First-principles data

Task: estimate the r²SCAN result for LiCaIrH6 (space group F-43m).
Answer: electron effective mass 0.52 m_0